Computed values

Pt5IrLa8 (I-4, no. 82) by rVV10 => electronic DOS in a window of about ±0.4 eV centered on the Fermi energy 0.896 states/eV per atom
Zn3AuRhIrZr3 (P3, no. 143) by r²SCAN => electronic DOS in a window of about ±0.4 eV centered on the Fermi energy 0.582 states/eV per atom
InPt5Ge (P4/mmm, no. 123), Ir-for-Pt substitution (12-fold site), 1 in 20 by optB88-vdW => electronic DOS in a window of about ±0.4 eV centered on the Fermi energy 0.550 states/eV per atom
Cu5NiPt2 (Pmmm, no. 47), neutral Cu vacancy defect (site 4 of 4), 32-atom cell by vdW-DF-cx => electronic DOS in a window of about ±0.4 eV centered on the Fermi energy 0.945 states/eV per atom
Ba4AsSe2 (P2_1/m, no. 11), neutral Se-on-As antisite defect, 28-atom cell by HSE => electronic DOS in a window of about ±0.4 eV centered on the Fermi energy 0.528 states/eV per atom
ZrVCN (R-3m, no. 166), neutral C vacancy defect, 32-atom cell by HSE (remark: doubtful: the average over energy may be far from the value at the Fermi level itself, and can even change the other way) => electronic DOS in a window of about ±0.4 eV centered on the Fermi energy 0.314 states/eV per atom
rock-salt HgS (Fm-3m) by GGA-PBEsol => electronic DOS in a window of about ±0.4 eV centered on the Fermi energy 0.403 states/eV per atom
Hf2NbC3 (P-3m1), Ta substituting for Hf, 1 in 8 by r²SCAN => electronic DOS in a window of about ±0.4 eV centered on the Fermi energy 0.237 states/eV per atom
Zn10AuPt4 (C2/m, no. 12), neutral Au-on-Pt antisite defect (site 2 of 2), 45-atom cell by r²SCAN => electronic DOS in a window of about ±0.4 eV centered on the Fermi energy 0.313 states/eV per atom
Ru3ZrC (Pm-3m, no. 221), Na-for-Zr substitution, 1 in 8 by HSE => electronic DOS in a window of about ±0.4 eV centered on the Fermi energy 0.237 states/eV per atom
LaPd4P2 (P42/mnm), neutral N interstitial, 28-atom cell by r²SCAN => electronic DOS in a window of about ±0.4 eV centered on the Fermi energy 0.511 states/eV per atom
SnTaS2Se2 (P-3m1, no. 164), neutral Se vacancy defect, 24-atom cell by r2SCAN+D3(BJ) => electronic DOS in a window of about ±0.4 eV centered on the Fermi energy 0.227 states/eV per atom
Zr4TiZn (Cmmm), neutral Ti-on-Zn antisite, 36-atom cell by r2SCAN+rVV10 => electronic DOS in a window of about ±0.4 eV centered on the Fermi energy 1.193 states/eV per atom
Ge2Si7C (R3m) by r²SCAN => electronic DOS in a window of about ±0.4 eV centered on the Fermi energy 0.055 states/eV per atom
A15 Nb3Te, Mn-for-Nb substitution, 1 in 24 by GGA-PBEsol => electronic DOS in a window of about ±0.4 eV centered on the Fermi energy 0.569 states/eV per atom, spin polarization P close to the Fermi level 5.00 %, net magnetic moment of the simulation cell (spin only) 1.845 Bohr magnetons, maximum local spin moment 2.170 Bohr magnetons
CuPt3La4 (Pmm2, no. 25), neutral Pt vacancy defect (site 1 of 3), 32-atom cell by EV93 => electronic DOS in a window of about ±0.4 eV centered on the Fermi energy 0.858 states/eV per atom